DFT results

r²SCAN+rVV10 run on Tl6I5F (space group C2/m) finished: formation energy from the elements = -0.9 eV atom⁻¹
r²SCAN run on LuPdZn (space group P-62m) finished: Zn 3d orbital occupancy per atom = 10, Zn 3d-band center vs. EF (occupied states) = -7.38 eV
r²SCAN+rVV10 run on NaYSn2Cl8 (space group P2/m) finished: atomic volume = 29 Å³/atom
r²SCAN run on Y3Zr2Zn3 (space group Immm) finished: Zr-site Vzz = 6.17 ×10²¹ V/m², quadrupole asymmetry parameter for zirconium = 0.84, magnitude of the Zr quadrupole coupling constant = 26.2 MHz, highest nuclear quadrupole resonance frequency of zirconium = 7.13 MHz
r²SCAN run on TaPtAl (space group F-43m) finished: effective mass of electrons = 0.21 mₑ
r²SCAN run on LaMg2Cu (space group Cmcm) finished: worst-axis ρ0λ = 23.2 ×10⁻¹⁶ Ω m²
r²SCAN run on V2RuSi (space group Ama2) finished: average QTAIM atomic volume of V = 9.9 Å³, average QTAIM atomic volume of Ru = 16.6 Å³, average QTAIM atomic volume of Si = 14.4 Å³
r²SCAN+rVV10 run on C6H6CrN4S2 (space group P2_12_12_1) finished: net magnetization = 0.0 μB per atom
r²SCAN run on La3Tl5 (space group Cmcm) finished: distance between nearest thallium atoms = 3.13 Å, La–Tl nearest-neighbor distance = 3.25 Å
r²SCAN run on Ca2Au4ZnGe3 (space group P-4m2) finished: magnitude of the Zn quadrupole coupling constant = 1.78 MHz, highest nuclear quadrupole resonance frequency of zinc = 0.535 MHz
HSE run on Pa2IBr8 (space group C2/m) finished: calculated VBM–CBM gap = 0.8 eV
r²SCAN+rVV10 run on Ba2AmS6 (space group P4_2/nmc) finished: magnitude of the Am spin magnetic moment with spin-orbit coupling = 5.26 μ_B, net spin magnetic moment including spin–orbit interaction = 4.85 μB per formula unit
r²SCAN run on CrRh2 (space group I4/mmm) finished: interband imaginary permittivity ε″ at 3 eV = 24, interband imaginary permittivity ε″ at 5 eV = 5.9
r²SCAN run on Hf6ZnGa (space group P4/mmm) finished: average QTAIM atomic volume of Hf = 19.1 Å³, average QTAIM atomic volume of Zn = 20.7 Å³, average QTAIM atomic volume of Ga = 22.7 Å³
r²SCAN run on LaPd5In2 (space group Immm) finished: Drude plasma frequency = 4.14 eV, rms band velocity at the Fermi level = 5.75 ×10⁵ m/s, ρ·λ = 18.3 ×10⁻¹⁶ Ω m², ωp,min = 2.99 eV, ωp,max = 4.87 eV, resistivity × MFP along the best axis = 14.2 ×10⁻¹⁶ Ω m²
HSE run on Li3Ni2F7 (space group Cmc2_1) finished: maximum magnitude of the atomic-sphere moment μ(Ni) = 1.75 μ_B
r²SCAN run on TlCeO(PO4) (space group C2/c) finished: Ce 4f orbital occupancy per atom = 0.9, VBM-referenced center of mass of the occupied Ce 4f partial DOS = -1.58 eV, P 3p orbital occupancy per atom = 1.0, VBM-referenced center of mass of the occupied P 3p partial DOS = -5.05 eV, O 2p orbital occupancy per atom = 4.8, VBM-referenced center of mass of the occupied O 2p partial DOS = -2.60 eV
r²SCAN run on Zr4MoIn3 (space group P4/mmm) finished: average interband ε₂ between 800 and 2500 nm = 35
r²SCAN+rVV10 run on Tl3ThNp2Te6 (space group C2/m) finished: calculated VBM–CBM gap = 0.0 eV
r²SCAN run on Fe6Co2N (space group I4/mmm) finished: worst-axis ρ0λ = 20.5 ×10⁻¹⁶ Ω m², spin polarization of the current = 11 %
r²SCAN run on Sr3Pd3Sn (space group Cmcm) finished: real part of the dielectric function at 633 nm = -4.2, optical dielectric constant (imaginary part, 633 nm) = 10
r²SCAN+rVV10 run on Ba(H2S)(SH)2 (space group Pmc2_1) finished: mh* (∥ a) = 2.9 mₑ, effective mass of holes in the b direction = 6.4 mₑ, mh* along c = 10 mₑ
r²SCAN run on Ca3YPt8 (space group R3m) finished: Drude plasma frequency = 4.52 eV, rms band velocity at the Fermi level = 3.97 ×10⁵ m/s, ρ·λ = 10.6 ×10⁻¹⁶ Ω m², ωp,min = 4.48 eV, ωp,max = 4.60 eV, resistivity × MFP along the best axis = 10.2 ×10⁻¹⁶ Ω m²
r²SCAN run on CaFe4Si6 (space group I-42m) finished: maximum sphere-projected spin moment = 0.96 μ_B, min E(other magnetic orders) − min E(altermagnetic orders) = -31 meV per magnetic atom